formula	symmetry	case	functional	d$_{NN}$(B–Se) at q = +1 [Å]	off-centre displacement of the B atom at charge +1 [Å]	d$_{NN}$(B–Zn) at q = -1 [Å]	off-centre displacement of the B atom at charge -1 [Å]
MgZn$_{3}$Se$_{4}$	#215	B$_\text{Mg}$ center, ordered phase of the alloy	DD-RSH-CAM	2.11	0.04	2.08	1.22